DFT results

Task: estimate the rev-vdW-DF2 result for monoclinic ZrPt2S4Se2 in Cm, monoclinic.
Answer: E_f -0.85 eV/atom

Q: What does SevenNet-l3i5 (machine-learned potential) give for tetragonal Cs2POF5 in I4mm, tetragonal?
A: The E_f is -2.68 eV/atom.

Q: What does HISS give for rhombohedral ordered In0.5Ga0.5AlO3 in R-3, rhombohedral ([0001] axis strained uniaxially by -1%)?
A: The calculated min. direct gap is 6.386 eV.

Q: What does HSE06+D3(BJ) give for rhombohedral HfSH2 in R-3m, rhombohedral?
A: The cell volume per atom is 11.3 Å³/atom.